First-principles data

RhIrGe2 (Pmn21) was studied in DFT-r2SCAN, where its volume per atom equals 15.4 A^3/atom.

CrRh3Se4 (P-43m) was studied in DFT-r2SCAN, where its volume per atom equals 21.9 A^3/atom.